{"formula": "BaAlInPo₄", "sg": "#93", "xc": "HSE", "remark": "doubtful: it includes the strain energy of another functional's geometry", "energy per atom referenced to the I222 atomic arrangement [meV per atom]": 2.831}